## SiOCH, modeled as methylated amorphous SiO$_{2}$ with 2.8 Si-CH$_{3}$ and 1.4 OH per nm², tricarbonyl(1,3-cyclohexadiene)ruthenium adsorbed on a full inhibitor layer of butylphosphonic acid (bound by BuPO3H2 + OH* → PC4H10O3* + H2O; 0.7 per nm²), 1.45 nm² of surface per supercell
transition-state theory on rev-vdW-DF2//r²SCAN+rVV10 results
remark: not checked against measurements; one patch of a glass that a learned potential made; the slab may have a lower form; with estimated vibrations
log10 of the first-order rate constant for molecular desorption in s⁻¹ at 150 °C: 12.2